Within r²SCAN+rVV10, VRhTe$_4$ (space group Cm, #8) is found to have a monolayer total magnetic moment of 0.56 μB per formula unit, a layer thickness between outermost atomic planes of 3.71 Å, a bulk layer spacing d of 6.25 Å and a minimum interlayer atom–atom distance of 3.68 Å.

Within DFT-r2SCAN, FeTaP (space group Pnma, #62) is found to have a NN Fe–P separation of 2.23 Å and a NN Ta–P separation of 2.56 Å.

The (Ge$_{\mathrm{Si}}$–Si$_{\mathrm{N}}$) defect complex in beta-silicon nitride (space group P6$_3$/m, #176) was studied in DFT-HSE06 (remark: Ge_Si–Si_N(0) can rearrange into a lower defect; Ge_Si–Si_N can rearrange into a lower defect), where its metastable (0/-) defect level above the top of the valence band equals 2.16 eV and its metastable (0/-) defect level below the bottom of the conduction band equals 3.61 eV.

Within r²SCAN with HSE06 band edges, H$_{\mathrm{i}}$ in high-temperature monoclinic bismuth phosphate (in the growth that favours it most) is found to have a formation energy in the +1 charge state with the Fermi level at the valence band maximum of -1.80 eV and a formation energy in the -1 charge state with the Fermi level at the valence band maximum of 5.68 eV.

A self-localized hole in Cu$_2$B$_2$SeS$_3$ (space group C2, #5) was studied in DFT-r2SCAN (remark: no self-trapped carrier was found), where its polaron binding energy equals 0.00 eV.

Within r²SCAN with HSE06 band edges, Sr$_{\mathrm{Ag}}$ in Ga$_2$CuAgO$_4$ (space group P-6m2, #187) (in the growth that favours it most) is found to have a formation energy in the +1 charge state with the Fermi level at the valence band maximum of 2.09 eV and a formation energy in the 0 charge state with the Fermi level at the valence band maximum of 3.67 eV.

F on Se's site in Ba2BiInSe5 (space group Cmc21) (site 4a at 0 0.5 0.91, in the growth that favours it most) was studied in r²SCAN+rVV10 with HSE06 band edges, where its formation energy in the +1 charge state with the Fermi level at the valence band maximum equals 0.04 eV and its formation energy in the -1 charge state with the Fermi level at the valence band maximum equals 3.01 eV.

F on O's site next to Mg on Zn's site in InGaZnO4 (space group P2/m) (an ordered alloy) was studied in DFT-r2SCAN, where its relative energy of the most stable configuration found at 3.85 Å separation (q = +1, closest pair set to zero) equals 0.07 eV, its relative energy of the most stable configuration found at 4.44 Å separation (q = +1, closest pair set to zero) equals 0.06 eV and its relative energy of the most stable configuration found at 4.95 Å separation (q = +1, closest pair set to zero) equals 0.10 eV.

Within r²SCAN with HSE06 band edges, Sr$_{\mathrm{i}}$ in strontium orthogermanate (Sr$_2$GeO$_4$) (space group P2$_1$/c, #14) (remark: further charges may be stable) is found to have a (2+/0) defect level above the top of the valence band of 3.98 eV and a (2+/0) defect level below the bottom of the conduction band of 1.54 eV.

Be on Ga's site next to Se on As's site in zinc-blende GaAs (space group F-43m) was studied in DFT-r2SCAN, where its complex binding energy (energy cost of separating the pair) for Be$_{\mathrm{Ga}}^{-}$ + Se$_{\mathrm{As}}^{+}$ → (Be$_{\mathrm{Ga}}$-Se$_{\mathrm{As}}$)$^{0}$ equals 0.44 eV.

La$_{\mathrm{Ba}}$ in MoMgBa$_2$O$_6$ (space group Fm-3m, #225) was studied in DFT-HSE06 (remark: further charges may be stable), where its (+/0) defect level above the top of the valence band equals 3.08 eV and its (+/0) defect level below the bottom of the conduction band equals 0.38 eV.

V$_{\mathrm{Si}}$ in Sr$_2$Si$_2$Se$_5$ (space group P2$_1$/c, #14) (site 4e at 0.49 0.02 0.69, in the growth that favours it most) was studied in r²SCAN+rVV10 with HSE06 band edges (remark: further charges may be stable), where its formation energy in the +2 charge state with the Fermi level at the valence band maximum equals 0.69 eV, its formation energy in the +1 charge state with the Fermi level at the valence band maximum equals 1.45 eV, its formation energy in the 0 charge state with the Fermi level at the valence band maximum equals 2.02 eV, its formation energy in the -1 charge state with the Fermi level at the valence band maximum equals 3.66 eV, its formation energy in the -2 charge state with the Fermi level at the valence band maximum equals 5.40 eV and its formation energy in the -3 charge state with the Fermi level at the valence band maximum equals 7.60 eV.

Eu on Ca's site in Ca3AsN (space group Pnma) (site 4c at 0.01 0.25 0.04) was studied in DFT-HSE06 (remark: further charges may be stable), where its (+/0) defect level above the top of the valence band equals 0.75 eV and its (+/0) defect level below the bottom of the conduction band equals 0.96 eV.

The (Lu$_{\mathrm{Hf}}$–Ta$_{\mathrm{Hf}}$) defect complex in monoclinic hafnium oxide (space group P2$_1$/c, #14) was studied in PBE0, where its (+/0) defect level above the top of the valence band equals 0.67 eV, its (0/-) defect level above the top of the valence band equals 5.17 eV and its (-/2-) defect level above the top of the valence band equals 5.80 eV.

Within DFT-r2SCAN, the (210) surface plane of ordered Hf$_{0.25}$Zr$_{0.75}$C (space group Pm-3m, #221) (Zr$_2$C$_2$-terminated, with HfZrC$_2$ beneath) is found to have a work function of 3.53 eV.

The (10-10) surface plane of Nb$_4$CoS$_8$ (space group P6$_3$/mmc, #194) (terminated by 2 Nb, with 4 S beneath) was studied in DFT-r2SCAN, where its shift of the outer Nb atoms toward the vacuum, relative to the slab midplane equals -0.30 Å.